Calculated properties

1. ordered NiGe0.5Si1.5 (#166): r²SCAN computed E_gap 0.00 eV
2. Co2GeAs (#31): r²SCAN mass per unit volume 8.52 g/cm^3, energy above the lowest-energy combination of other phases -11 meV/atom, cohesive energy per atom 4.22 eV/atom, electronic DOS g(E_F) 0.21 per eV per atom
3. Be7Co4Ti3Si (#71): r²SCAN formation energy per atom -0.37 eV/atom
4. HgBi2O2SeS (#25): HSE computed E_gap 0.95 eV
5. Ca10CO27P6 (#1): HSE computed E_gap 7.06 eV
6. HfSi2N4 (#166): r²SCAN V/N 11.7 A^3/atom
7. PdBi2 (Fm-3m): r²SCAN magnetic moment per atom 0.00 μ_B/atom
8. ThZnN2(112) surface (#62): r²SCAN (remark: on (112), C next to Th, H to N) E_ads(dissociated CH4, adjacent fragments, r2SCAN) -0.53 eV
9. AlNiLa3S7 (#173): r²SCAN shear modulus G 28 GPa, Young's modulus 73 GPa
10. Co2NbAl (P63/mmc), (11-22) surface: r²SCAN E_vac − E_F 4.05 eV
11. SrMnO3 (strontium manganite) (#62): r²SCAN shear modulus G 48 GPa, Young's modulus 122 GPa
12. WZnN2 (#160): r²SCAN incompressibility 273 GPa
13. Rh2NiTi(111) surface (#131), no spin: r²SCAN E_vac − E_F 4.47 eV
14. Pd2Hg2O7(111) surface (#227), slab: large: RPBE *OH adsorption energy ΔE from RPBE 1.54 eV
15. Sn5V6O24 (R3): r²SCAN formation energy per atom -2.21 eV/atom
16. SnSeS (#62): r2SCAN+rVV10 formation energy per atom -0.41 eV/atom